DFT results

Calculations on Hf-site Cu in amorphous Hf41Si11N48 (averaged over the different sites) with RPBE on r2SCAN geometries (remark: not checked against measurements; a learned potential made the glass; some hops differ from the host atom's; only 2 sites gave a value; sites were chosen for an easy hop of the host's atom) yield an attractive interaction energy with a neighbouring Hf vacancy (negative if repulsive) of -0.33 eV and a vacancy-mechanism activation energy referenced to Hf self-diffusion, ΔEm − Eb with Eb positive for attraction of -0.87 eV.